1. Sn-substituted anatase TiO2 (5 Sn on Ti sites per 8 formula units), single stress-free SQS cell, P2, axes as in undistorted anatase, a ≤ b: DFT-PBEsol (remark: the same calculation in PBEsol on the r2SCAN+rVV10 structure missed its lab check) optical dielectric constant ε_opt (E ∥ a) 4.81, ion-clamped dielectric constant along b 4.81, optical permittivity ε∞ along c 4.85
2. SiH3SiH2SiH2 adsorbed on Si-terminated MnP-type RhSi(011) (axes b < a < c): optB88-vdW//rev-vdW-DF2 (remark: the same calculation in rev-vdW-DF2 missed its lab check) formation energy (reference species: SiH4(g), H2(g)) -1.54 eV
3. hydrogenated amorphous carbon (a-C:H) with 36% H (modelled as C96H54), one CO molecule, at one cell's lowest site, centred 2.67 Å from the nearest atom of the undisturbed glass, closest contact O to H 2.52 Å: r²SCAN on r²SCAN+rVV10 geometries (remark: not checked against measurements; the glass is a bond-switching model; for the intact gas, which may also react with the glass) solution energy (relative to the free gas, negative if bound) -0.10 eV
4. gaseous HfI, name: hafnium monoiodide: ωB97X-D3(BJ) Hf–I interatomic distance 2.644 Å
5. low-density a-InGaZnO4 (ρ = 5.24 g/cm³), O vacancy (charge +1; the missing O was bonded to 2 Ga and 1 Zn; nearest metals Ga at 1.6 Å, Ga at 1.8 Å, Zn at 2.0 Å, Zn at 3.1 Å and Ga at 3.7 Å): DFT-HSE06 (remark: not checked against measurements; a learned potential made the glass) energy of charge state q minus the mean energy of states q−1 and q+1 (q is never stable when positive) 0.77 eV
6. OH-terminated amorphous HfO2 (6.7 OH nm⁻²), reaction C4H4N* + H* → pyrrole at a full inhibitor layer of pyrrole (bound by pyrrole + OH* → C4H4N* + H2O; 3.3 per nm²), slab cell with a surface area of 1.19 nm²: ωB97M-V//r²SCAN+rVV10 (remark: r2SCAN+rVV10 missed its lab check on layers' densities and losses; one patch of a glass that a learned potential made) ΔE‡ 0.72 eV, reaction energy with products adsorbed 0.36 eV, ΔE_rxn (separated products) 1.14 eV, product desorption energy 0.78 eV
7. Ir(111), with a quarter layer of O in fcc hollows (2×2), surface Ir atom (bonded to O and 9 Ir, and to In of the adsorbate; 1.2 Å below the adsorbate-free surface's top heavy atom; one of 3 alike) beside intact adsorbed InMe3, coverage 0.98 per nm²: PBEsol ΔSCF on r²SCAN+rVV10 geometries (remark: its lab check passed, but had no case like this; at best metastable, as a reacted form is lower) Ir 4f7/2 binding energy (referenced to the Fermi level, calibrated to one measured line) 60.71 eV, binding energy offset of the iridium 4f7/2 photoemission peak from the substrate's own peak -0.10 eV
8. alpha-Ge, point defect Zn_{Ge}, q = -2, no scattering by free electrons or holes: HSE06 (partly with r²SCAN force constants) + T-matrix and Boltzmann transport (remark: the same calculation in r2SCAN missed its lab check on dopants that give free carriers) threshold defect concentration (10% decrease in lattice thermal conductivity κ_lat, 300 K) 2.4e+19 cm^-3, threshold defect concentration (50% decrease in lattice thermal conductivity κ_lat, 300 K) 4.9e+20 cm^-3
9. N-decorated O vacancy near the interface of amorphous HfO2 on amorphous In2O3, 0.0 Å from interface 1 on the amorphous HfO2 side: HISS (remark: one site in one model; a lower structure may be missing; not checked against measurements) dissociation energy for release of a free N atom, EF = E_CBM of a-In2O3 4.03 eV
10. the gas-phase dissociative ionization e⁻ + RuF(NH2) → Ru(NH2)⁺ + F + 2 e⁻: r²SCAN-D4//ωB97X-D3(BJ) (remark: not checked against measurements) thermochemical threshold at 0 K 12.42 eV
11. AlN(0001) with every outermost Al atom capped by NH2 or NH3 in a 3:1 ratio, after MoO2Cl2 reacts at N-H* to give N-MoO2Cl* and HCl, reaction MoO2Cl* + H2 → MoHO2* + HCl, in-plane cell area 1.00 nm², pressure of the gas 10 Pa: transition-state theory on r²SCAN+rVV10 (remark: not checked against measurements; the polar slab has an unscreened field; the precursor's own reaction is doubtful; the reference surface relaxed to a lower form) Arrhenius activation energy at 250 °C, relative to the adsorbed state 1.47 eV, log10(A / s⁻¹) for the reaction from the adsorbed state at 250 °C 9.3, log10 of the rate constant from the adsorbed state in s⁻¹ at 250 °C -4.8, log10 of the reactive sticking coefficient at 250 °C -17.7
12. Hf (single atom) / free-standing pristine 1L 1H-MoSe2, at its landing site: r²SCAN+rVV10 (remark: this method missed its lab check) distance from the sheet's mid-plane 3.30 Å
13. an O vacancy near the interface of HfO2/SiO2 on Si(001), 0.3 Å into the Si from interface 1, the upper (001) face of Si against SiO2, total charge 0, reaction: Si-Si + H2O → Si-OH + H-Si: HISS + transition-state theory with a kT/h prefactor (remark: one path at one site in one model; not checked against measurements) log₁₀ of the forward reaction rate (s⁻¹) including zero-point energy at 125 °C -29.8, log₁₀ of the forward reaction rate (s⁻¹) including zero-point energy at 400 °C -12.1, decadic logarithm of the ZPVE-corrected rate constant of the reverse reaction in s⁻¹ at 125 °C -9.7, decadic logarithm of the ZPVE-corrected rate constant of the reverse reaction in s⁻¹ at 400 °C -0.2
14. HfCuGa in P63/mmc, r2SCAN structure: HSE06 + Boltzmann transport with a constant mean free path (remark: the same calculation in r2SCAN missed its lab check; the lattice has imaginary phonons at 295 K in one or more functionals) effective carrier density derived from the magnitude of the averaged Hall coefficient at 295 K 2.72 ×10²² cm⁻³, 295 K Hall mobility per nm of MFP 2.01 cm2/V·s
15. the reaction MoHO2I* → MoO2I* + H* on Mo(110): optB88-vdW//rev-vdW-DF2 (remark: the same calculation in rev-vdW-DF2 missed its lab check) activation barrier relative to the adsorbed reactant 0.38 eV
16. Hf(NMe2)4 adsorbed on amorphous Si3N4 with 4.3 NH2 and 4.3 NH per nm², coverage 0.86 per nm², intact: r²SCAN+rVV10 (remark: not checked against measurements; one small patch, and a learned potential made the glass; the surface is metastable, as it has a lower form; a bond of the surface opens) adsorption energy E_ads (negative = exothermic) -1.71 eV